Computed values

| Crystal | Space group | System | Functional | Remark | Surface energy [J m-2] |
|---|---|---|---|---|---|
| YScRhPt | P4mm | (110) surface, 7.0 Å film | r2SCAN+SOC | - | 1.34 |
| AgCu2Sb2Sr | P-3m1 | (10-10) surface, film thickness 11.4 Å | r2SCAN+SOC | doubtful: it includes the strain energy of another functional's geometry | 0.75 |
| Hf5N4 | R-3m | (10-11) surface, 11.0 Å film | TM | doubtful: it includes the strain energy of another functional's geometry | 2.38 |
| Cu2GdIn | Fm-3m | (110) surface, film thickness 7.0 Å | DFT (PBEsol) | - | 1.31 |
| MoTaW | I4mm | (100) surface, film thickness 12.7 Å | DFT (r2SCAN) | - | 3.90 |
| LiNa2PSe4 | I-4 | (100) surface, film thickness 7.1 Å | AM05 | doubtful: it includes the strain energy of another functional's geometry | 0.19 |
| ordered Mg0.5Cd0.5S0.5Se0.5 | Pm | (010) surface, film thickness 6.2 Å | DFT (LDA) | doubtful: it includes the strain energy of another functional's geometry | 0.59 |
| SrCaMgP2 | Cmc21 | (110) surface, 8.2 Å film | rev-vdW-DF2 | doubtful: it includes the strain energy of another functional's geometry | 1.18 |
| ordered Hf0.5Zr0.375Ti0.125 | Pmn2_1 | (010) surface, film thickness 12.6 Å | SevenNet-l3i5 (machine-learned potential) | - | 1.25 |
| CaGeO6Se | P312 | (11-20) surface, film thickness 7.3 Å | MS0 | doubtful: it includes the strain energy of another functional's geometry | 1.11 |
| Cs3FH2 | Immm | (001) surface, film thickness 6.5 Å | PET-MAD-S 1.6+D3(BJ) (machine-learned potential) | - | 0.32 |
| Fe4CoPt3 | I4/mmm | (100) surface, 7.5 Å film | PET-OMat-S (machine-learned potential) | - | 2.19 |
| ordered Hf0.5Zr0.5N | P-6m2 | (11-20) surface, film thickness 6.3 Å | DFT (PBEsol) | - | 2.77 |
| AuPd2Zr2 | Cmcm | (001) surface, film thickness 4.9 Å | r2SCAN+D3(BJ)-ATM+SOC | doubtful: it includes the strain energy of another functional's geometry | 1.69 |
| Pb4S4SeSn | Cm | (010) surface, film thickness 8.4 Å | hybrid DFT (HSE06) | - | 0.17 |
| Hf2NNiZn | P4/nmm | (100) surface, film thickness 10.2 Å | DFT (r2SCAN) | - | 1.76 |